r2SCAN predicts that a dilute Mn impurity in CrB-type SiZr (remark: it replaces Zr) has a ΔH<sub>sol</sub> at saturation of 0.92 eV, a misfit volume ΔV of -4.0 Å³ per solute atom and a magnetic moment m of the solute of 3.8 μ_B.

r2SCAN+rVV10 predicts that a dilute Sn impurity in Bi<sub>2</sub>CaMn (space group No. 129) (remark: it replaces Bi) has a ΔH<sub>sol</sub> at saturation of 0.29 eV and a misfit volume ΔV of -3.4 Å³ per solute atom.

r2SCAN gives a dilute P impurity in A15 SbTi<sub>3</sub> (remark: it replaces Sb) a ΔH<sub>sol</sub> at saturation of 1.63 eV and a misfit volume ΔV of -11.3 Å³ per solute atom.

r2SCAN gives a dilute Co impurity in inverse perovskite InNTi<sub>3</sub> (remark: it replaces In) a ΔH<sub>sol</sub> at saturation of 0.61 eV, a misfit volume ΔV of -9.0 Å³ per solute atom and a magnetic moment m of the solute of 1.8 μ_B.

r2SCAN+rVV10 gives a dilute Co impurity in AuBiCa (space group No. 216) (remark: it replaces Au) a ΔH<sub>sol</sub> at saturation of 1.19 eV, a misfit volume ΔV of -7.4 Å³ per solute atom and a magnetic moment m of the solute of 1.8 μ_B.

r2SCAN gives a dilute In impurity in L10 IrMn (remark: it replaces Ir) a ΔH<sub>sol</sub> at saturation of 0.20 eV and a misfit volume ΔV of 8.1 Å³ per solute atom.

r2SCAN predicts that a dilute O solute on N's site in MoN (space group P63/mmc) has a ΔH<sub>sol</sub> at saturation of 1.48 eV and a misfit volume ΔV of 1.1 Å³ per solute atom.

r2SCAN gives a dilute oxygen-on-nitrogen substitution (ON) in ordered Zr<sub>0.25</sub>Ti<sub>0.75</sub>N (space group No. 221) a ΔH<sub>sol</sub> at saturation of 0.29 eV and a misfit volume ΔV of 1.7 Å³ per solute atom.